compound	space group	method	average interband ε₂ between 800 and 2500 nm
Pd3Cu4Au	P4/mmm	r2SCAN	33
Rh$_2$GeAs	P2$_1$/m, No. 11	r2SCAN	14